MACE-MPA-0 (machine-learned potential) gives In₂IrMg₄Ni in P-6m2, hexagonal (using the Mg₄IrPtIn₂ cell parameters) a bulk modulus of 60 GPa.